DFT results

DD-PBE0 on HSE06 geometries gives Mn incorporated on the Ti sublattice (MnTi) in tetragonal SrTiO3 (charge -2, spin 5/2, about Ci symmetry, nucleus: Mn with 6 O at 2.08 to 2.09 Å, part of the defect and with the most spin) (remark: transition-metal guests' couplings missed their lab check; some of the distortion may be the host's own; the orbital term is left out, and may be large) an isotropic ⁵⁵Mn hyperfine coupling a of -150 MHz and an axial ⁵⁵Mn hyperfine coupling b (A∥ = a + 2b) of 0.36 MHz.